Computed values

Formula; Space group; Case; Method; Remark; Result; experiment
B1 PuSb; -; (001)-oriented surface, film thickness 9.2 Å; optB86b-vdW; -; "N(E) within ~0.2 eV of E_F 4.714 states/eV per atom; electron spin polarization in an energy window around E_F 97.70 %; largest atomic spin magnetic moment 5.091 μB"; -
Cr3Si-type Nb₃Al; -; Cd-on-Nb substitution, substituted fraction x = 1/24; GGA-PBEsol; -; substitution energy 0.3 eV; -
Fe5Pt4Pd; P4/mmm; (110) surface, 7.6 Å film; GGA-PBEsol; -; work function Φ 5.0 eV; -
monoclinic Bi₃InSb₂Te₉; Cm; -; HSE06+D3(BJ); -; m_e* 0.39 m₀; -
cubic ScFe₄Ga; F-43m; Cu-on-Fe substitution, substituted fraction x = 1/16; BEEF-vdW; -; "N(E) within ~0.4 eV of E_F 0.873 states/eV per atom; electron spin polarization in an energy window around E_F -26.55 %; net spin magnetization integrated over the cell 27.22 μB; largest atomic spin magnetic moment 2.027 μB"; -
orthorhombic BaGa₄O₇; Pmn2₁; Cd-on-Ga substitution (site 1 of 2), substituted fraction x = 1/16; HSE06; -; "calculated largest energy gap near the Fermi level 2.321 eV; calculated E_LUMO − E_HOMO 1.939 eV; net spin magnetization integrated over the cell 1 μB; largest atomic spin magnetic moment 0.763 μB"; -
orthorhombic Y₂Te₃; Fddd; (010)-oriented surface, film thickness 12.1 Å; HSE06; -; calculated energy band gap 1.5 eV; -
monoclinic Mg₂ZrAg₂Ga₂; C2/m; -; PET-MAD-S 1.6 (machine-learned potential); -; volume 19 Å^3/atom; -
Ti8ZnSb2; C2/m; -; r²SCAN; -; "lattice parameter a 14.94 angstrom; b-axis lattice constant 4.016 angstrom; cell length c 6.940 angstrom; ρ 5.924 g/cm³; average distance from each atom to its closest neighbor 2.773 angstrom; lattice parameter β (conventional cell) 111.4 degrees"; -
triclinic ordered GaAlTe₁.₅Se₁.₅; P1; -; evGW0@r2SCAN; -; calculated energy band gap 1.7 eV; -
trigonal ordered ZnGeTe₀.₂₅Se₀.₇₅; P3m1; -; LDA; -; formation energy 0.0 eV per atom; -
tetragonal PtCu₂; I4₁/amd; -; PET-OMat-S (machine-learned potential); -; formation energy -0.1 eV per atom; -
monoclinic Ba₂VPO₇; Cm; neutral O vacancy (site 1 of 5), 33-atom supercell; GGA-PBEsol; -; "net spin magnetization integrated over the cell 2 μB; largest atomic spin magnetic moment 1.115 μB"; -
monoclinic Sc₃Hf₂N₄; C2/m; -; HISS; -; N(E) within ~0.2 eV of E_F 0.233 states/eV per atom; -
cubic LaHg₂Tl; Fm-3m; neutral Tl vacancy, 32-atom supercell, referenced to the pure elements; PBEsol+D3(BJ); doubtful: it includes the strain energy of another functional's geometry; E_f 1.6 eV; -
tetragonal Mg₈Bi; I4/mmm; (100)-oriented surface, film thickness 9.7 Å; HSE06; -; work function Φ 3.5 eV; -
tetragonal Sc₄CoCu₃; P4/mmm; (110)-oriented surface, film thickness 6.7 Å; HISS; -; net magnetization 0.1 μB per atom; -
tetragonal Ta₄CoP; I422; neutral antisite Ta on the Co sublattice, 24-atom supercell; SCAN+rVV10; -; N(E) within ~0.4 eV of E_F 0.649 states/eV per atom; -
monoclinic Pd₄Pt₄Si; Cm; -; vdW-DF-C09; doubtful: it includes the strain energy of another functional's geometry; ΔE_mix vs. I4/mmm Pd₈Si and I4/mmm Pt₈Si -17.41 meV/atom; -
hexagonal LaH₃O₃; -; (0001)-oriented surface, film thickness 3.8 Å; r²SCAN; -; E_vac − E_VBM 6.2 eV; -
A15 Mo₃Pt; -; -; HSE06; -; N(E) within ~0.4 eV of E_F 0.800 states/eV per atom; -
tetragonal GeS₂; I-42d; C-on-Ge substitution, substituted fraction x = 1/10; HSE06; -; "calculated largest energy gap near the Fermi level 3.630 eV; calculated E_LUMO − E_HOMO 3.630 eV"; undoped GeS2 (amorphous): optical gap 3.07 eV (298 K, Tauc gap)
monoclinic NbMoAs₄; P2/m; -; GGA-PBEsol; -; formation energy -0.4 eV per atom; -
K2PtCl6-type Rb₂HfCl₆; -; -; BLYP; -; "calculated largest energy gap near the Fermi level 3.976 eV; calculated E_LUMO − E_HOMO 3.976 eV"; -
tetragonal Na₂TlPO₄; I-42m; -; GGA-PBEsol; without LO-TO splitting; ω_max(Γ) 955 cm-1; -
monoclinic Ga₆Te₅Se; Cm; -; TASK; -; directionally averaged hole effective mass (harmonic mean) 0.458 m₀; -
EuSeO3Cl; Pnma; neutral O vacancy (2-fold site), 24-atom cell; HSE06; -; "N(E) within ~0.4 eV of E_F 0.233 states/eV per atom; electron spin polarization in an energy window around E_F 99.22 %; net spin magnetization integrated over the cell 26 μB; largest atomic spin magnetic moment 6.369 μB"; -
Pt2AgGa; P4/mmm; -; GGA-PBEsol; -; N(E) within ~0.4 eV of E_F 0.256 states/eV per atom; -
monoclinic Cs₄Co₂Se₃SF₂; Cm; -; GGA-PBEsol; -; K_0 51 GPa; -
monoclinic GeCu₂O₄; C2/c; F-on-O substitution, substituted fraction x = 1/16; GGA-PBEsol; doubtful: it relaxed to a cell whose proportions differ from the given one's by over 8%; calculated E_LUMO − E_HOMO 0.000 eV; -
RuAuZn2; P4/mmm; -; HSE12s; -; N(E) within ~0.4 eV of E_F 0.273 states/eV per atom; -
D022 TiAl₃; I4/mmm; Zr-on-Al substitution (site 1 of 2), substituted fraction x = 1/27; r²SCAN; -; substitution energy 0.5 eV; -